First-principles data

r2SCAN+D3(BJ)-ATM run on Hf2O8SnTi (space group Cmm2, no. 35) finished: E_form = -3.2 eV per atom
SevenNet-0 (machine-learned potential) run on AsAuLa (space group P3m1, no. 156) (remark: doubtful) finished: E_form = -1.1 eV per atom
PBEsol run on LaZr3 (space group Cmmm, no. 65) finished: E_form = 0.2 eV per atom
BEEF-vdW run on Ca3SnSe4 (space group Pm-3m) finished: E_form = -1.7 eV per atom
rVV10 run on Ba2I6Sn (space group C2/m, no. 12) finished: E_form = -1.7 eV per atom
PBEsol run on InIr2Y2 (space group Immm, no. 71) finished: E_form = -0.7 eV per atom
r2SCAN+rVV10 run on F6MgZn2 (space group P-31m, no. 162) finished: E_form = -3.0 eV per atom
rSCAN run on In2PdPtTi2 (space group P-6m2, no. 187) finished: E_form = -0.6 eV per atom
LDA run on Ag2PdSn4 (space group R-3m, no. 166) (remark: doubtful: it includes the strain energy of another functional's geometry) finished: E_form = -0.1 eV per atom
r²SCAN run on Hf4AgGa (space group I422) finished: E_form = -0.2 eV per atom
r²SCAN run on ordered ZrPtGe0.5Sn0.5 (space group R3m, no. 160) finished: E_form = -1.1 eV per atom
PET-MAD-S 1.6 (machine-learned potential) run on Si4C3Ge (space group I-42m) finished: E_form = 0.1 eV per atom
PBEsol run on O6SrTeZn2 (space group R-3, no. 148) finished: E_form = -1.7 eV per atom
r²SCAN run on As2LaTi (space group R-3m, no. 166) finished: E_form = -1.3 eV per atom
LDA run on AgFe4Pd6Zn (space group I4/mmm, no. 139) (remark: doubtful: it includes the strain energy of another functional's geometry) finished: E_form = 0.0 eV per atom
rev-vdW-DF2 run on MoSi4Ti (space group F222, no. 22) finished: E_form = -0.4 eV per atom